DFT results

Within DD-PBE0, interstitial O2 in a-InGaZnO4 (cooling rate 270 K/ps) (site by a void, relaxed structure for q = 0: triplet O2, r(O–In) = 2.52 Å at one end, no O–metal bond at the other) (remark: a learned potential made the glass; not checked against measurements, and a related check on crystals missed; one site in one model) is found to have a (2−/0) defect level below the bottom of the conduction band of 0.84 eV, a (−/0) defect level below the bottom of the conduction band of 1.10 eV and a (2−/−) defect level below the bottom of the conduction band of 0.57 eV.
Within HSE06 (relaxed in HSE06), interstitial O in a non-crystalline In-Ga-Zn mixed oxide (In:Ga:Zn = 1:1:4 by moles of metal) (at a site where it rests at charge 0 as a peroxide ion, with O bonded to Zn at 2.03 Å, Zn at 2.10 Å, Zn at 2.11 Å, and O bonded to Zn at 1.96 Å, In at 2.26 Å) (remark: a learned potential made the glass; not checked against measurements, and a related check on crystals missed; the RPA puts such levels lower in energy; one site in one model) is found to have a (2−/0) defect level below the bottom of the conduction band of 0.78 eV.
the N-for-O substitution in amorphous In-Ga oxide with 3 In to every 1 Ga (O site originally coordinated by Ga (1.95 Å) and three In (2.14, 2.26 and 2.45 Å)) was studied in HISS (remark: a learned potential made the glass; not checked against measurements, and a related check on crystals missed; a single hole may be bound too weakly; one site in one model), where its (0/+) defect level below the bottom of the conduction band equals 1.10 eV, its (−/0) defect level below the bottom of the conduction band equals 1.09 eV, its (0/+) defect level above the top of the valence band equals 2.15 eV and its (−/0) defect level above the top of the valence band equals 2.16 eV.
Within DD-PBE0, the N-for-O substitution in amorphous In-Ga oxide with 1 In to every 1 Ga (at an O position whose bonds measured 1.98 and 2.04 Å to Ga and 2.16 and 2.54 Å to In before the defect was created) (remark: a learned potential made the glass; not checked against measurements, and a related check on crystals missed; a single hole may be bound too weakly; one site in one model) is found to have a (0/+) defect level below the bottom of the conduction band of 0.90 eV, a (−/0) defect level below the bottom of the conduction band of 1.53 eV, a (0/+) defect level above the top of the valence band of 2.59 eV and a (−/0) defect level above the top of the valence band of 1.95 eV.